1. Ga$_{3}$Zn$_{4}$AuBa$_{2}$ in P$\bar{4}$m2: r²SCAN average Bader volume of Ba 26.1 Å^3, average Bader volume of Au 26.2 Å^3, average Bader volume of Zn 18.8 Å^3, average Bader volume of Ga 22.6 Å^3
2. InCo$_{4}$Hf in F$\bar{4}$3m: r²SCAN average Bader volume of Hf 13.5 Å^3, average Bader volume of Co 13.1 Å^3, average Bader volume of In 17.0 Å^3